Computed values

Mg2ZnTe3O12 in P2/c | NEVPT2 | Ni(II) ³T2 crystal-field band energy: 0.91 eV | ³T1(F) crystal-field transition energy of divalent nickel: 1.61 eV | Ni(II) ³T1(P) d–d band energy: 3.25 eV
akimotoite (magnesium metasilicate) | NEVPT2 | Ni(II) ³T2 crystal-field band energy: 1.01 eV | ³T1(F) crystal-field transition energy of divalent nickel: 1.71 eV | Ni(II) ³T1(P) d–d band energy: 3.31 eV
MgTa2O6 in P-31m | NEVPT2 | Ni(II) ³T2 crystal-field band energy: 0.67 eV | ³T1(F) crystal-field transition energy of divalent nickel: 1.16 eV | Ni(II) ³T1(P) d–d band energy: 2.90 eV